Si4GeSn3 in Cm, no. 8
functional: vdW-DF-cx
average DOS within approximately ±0.2 eV of the Fermi level: 0.030 states/eV per atom

SrPd2As2 in I4/mmm, no. 139
functional: LAK
average DOS within approximately ±0.2 eV of the Fermi level: 0.391 states/eV per atom

WGeSi in Cm, +3% uniaxial strain along [010]
functional: DFT (LDA)
remark: doubtful
average DOS within approximately ±0.2 eV of the Fermi level: 0.146 states/eV per atom

VGeSi in F222, on the lattice of TiGeSi
functional: DFT-PBE
average DOS within approximately ±0.2 eV of the Fermi level: 0.749 states/eV per atom

Ge3C in P-4m2, no. 115, +2.4% (110) biaxial strain
functional: DFT-PBEsol
average DOS within approximately ±0.2 eV of the Fermi level: 0.108 states/eV per atom
⟨σ∥⟩ (tension positive): 4.014 GPa

HfCrN2 in P-6m2, no. 187
functional: DFT-PBEsol
average DOS within approximately ±0.2 eV of the Fermi level: 0.520 states/eV per atom
average vF: 2.693 10⁵ m/s
spin polarization near EF: 31.04 %
largest single-site spin moment (m_max): 1.637 Bohr magnetons

Nb2SSe3 in P3m1, no. 156
functional: DFT (r2SCAN)
average DOS within approximately ±0.2 eV of the Fermi level: 0.880 states/eV per atom

TlBiO3 in Pm-3m, no. 221
functional: DFT-PBEsol
average DOS within approximately ±0.2 eV of the Fermi level: 0.398 states/eV per atom
Voigt–Reuss–Hill shear modulus: 56.62 GPa
polycrystalline Young's modulus (Hill): 145.5 GPa
elastic stiffness c11: 213.1 GPa
elastic stiffness c12: 62.36 GPa
elastic stiffness c44: 46.69 GPa

LiTi3S6 in P-3m1, no. 164, +3% biaxial strain in (0001), no Poisson relaxation
functional: GFN1-xTB (tight binding)
remark: doubtful: it relaxed to a cell whose proportions differ from the given one's by over 8%
average DOS within approximately ±0.2 eV of the Fermi level: 1.202 states/eV per atom
energy relative to the unstrained structure: 11.45 meV atom⁻¹
⟨σ∥⟩ (tension positive): 3.483 GPa

NbW2Mo3 in Cmm2, no. 35, -3% (010) biaxial strain
functional: r2SCAN+rVV10
average DOS within approximately ±0.2 eV of the Fermi level: 0.474 states/eV per atom

WMo in Cmme, no. 67, -0.8% (001) biaxial strain
functional: DFT (r2SCAN)
average DOS within approximately ±0.2 eV of the Fermi level: 0.490 states/eV per atom
⟨σ∥⟩ (tension positive): -4.037 GPa

LiFe2ZnAs2 in P4mm, no. 99, ε_[001] = -1%, uniaxial
functional: SCAN
average DOS within approximately ±0.2 eV of the Fermi level: 0.440 states/eV per atom

Ti2SSe3 in P3m1, no. 156
functional: PBE+D3(BJ)
average DOS within approximately ±0.2 eV of the Fermi level: 0.293 states/eV per atom

V8CP in P4/mmm, at 6 GPa
functional: DFT-PBEsol
average DOS within approximately ±0.2 eV of the Fermi level: 1.247 states/eV per atom

CsV2P2 in I4/mmm, no. 139
functional: SCAN
average DOS within approximately ±0.2 eV of the Fermi level: 0.777 states/eV per atom

ZrNbFe4 in F-43m, no. 216
functional: LAK
average DOS within approximately ±0.2 eV of the Fermi level: 0.785 states/eV per atom
spin polarization near EF: 29.53 %
largest single-site spin moment (m_max): 2.582 Bohr magnetons